Computed values

Crystal & Symmetry & Case & Method & Remark & Result \\
\hline
AlCuMg2 & - & (0001) film, film thickness ~13 Å, plane indexed on the ordered lattice, Ca replacing the outermost Mg atoms & HISS & - & work function 2.70 eV \\
AlGa4N2P3 & - & (11-20) film, film thickness ~7 Å, plane indexed on the ordered lattice, Sb replacing the outermost P atoms & DFT-PBEsol & - & conduction band minimum below the vacuum level 3.95 eV \\
tetragonal BiMg3Pt12 & P4/mmm & neutral V_{Pt} (site 1 of 5), supercell of 32 atoms & hybrid DFT (HSE06) & - & DOS within ~0.4 eV of EF 0.545 states/eV per atom \\
MnCoFePt5Pd2Ni2 & Pm & - & DFT-PBEsol & - & DOS within ~0.4 eV of EF 1.223 states/eV per atom; spin polarization near the Fermi level -27.13 %; maximum atom-resolved spin moment 3.106 μ_B; alloy formation enthalpy from the Pm parent compounds MnCoFe6Pd2Ni2 and MnCoPt6Pd2Ni2 20.57 meV/atom \\
monoclinic As2Sc6SeTe3 & C2/m & neutral V_{Sc} (next to 1 As, 2 Se and 3 Te), supercell of 36 atoms & DFT (LDA) & - & DOS within ~0.4 eV of EF 0.481 states/eV per atom \\
monoclinic Ir2SiSr2(100) surface & C2/c & 9.6 Å thick film & vdW-DF-cx & - & work function 1.43 eV \\
tetragonal Ba3N2NiO & P4/mmm & neutral Ba_{i}, 28-atom simulation cell, with respect to the elemental phases & hybrid DFT (HSE06) & doubtful: it includes the strain energy of another functional's geometry & energy of formation 3.78 eV \\
rhombohedral AgF2Rb & R-3m & neutral V_{Rb}, supercell of 28 atoms & HISS & - & theoretical widest DOS gap near the Fermi level EF 3.965 eV; theoretical E_gap (HOMO-LUMO) 0.362 eV; M_tot per cell 1 μ_B; maximum atom-resolved spin moment 0.131 μ_B \\
orthorhombic Cd2HgS2Te(010) surface & Imm2 & 12.9 Å thick film & MGGAC & - & theoretical Eg (direct) 1.472 eV \\
tetragonal InN8Sc5Y2 & P4/mmm & neutral V_{N} (next to 2 In, 2 Sc and 2 Y), 32-atom simulation cell, with respect to the elemental phases & r2SCAN+D3(BJ)-ATM & - & energy of formation 2.55 eV \\
rhombohedral CdS(11-20) surface & R3m & 4.1 Å thick film & DFT (r2SCAN) & - & specific surface energy 0.39 J/m2 \\
HfSbTi2 & - & (001) film, film thickness ~8 Å, plane indexed on the ordered lattice, Zr replacing the outermost Ti atoms & DFT (r2SCAN) & - & DOS within ~0.2 eV of EF 0.702 states/eV per atom; spin polarization near the Fermi level -4.69 %; maximum atom-resolved spin moment 0.897 μ_B \\